Calculated properties

[GGA-PBE] CdMgZn2Se4 in P-42m: lowest zone-centre optic mode frequency (negative when imaginary) = 55.19 cm-1